Simulation summary

Sc-site Cu at the commensurate Al3Sc(111)/TaN(0001) heterointerface, with TaN in the WC structure type and Ta-terminated, preferred site, area per solute 0.87 nm², surface cell ratio 1:4, relative rotation 0°, residual TaN strain -1.6% / -1.6% | DFT (r2SCAN) (remark: an idealized interface, with no sites tried inside the TaN) | shortest Cu-Al distance from the solute 2.82 Å | shortest Cu-Ta distance from the solute 2.90 Å | shortest Cu-N distance from the solute 3.87 Å | Bader charge of the Cu solute -0.51 e | Voronoi volume of the Cu solute 16.5 Å³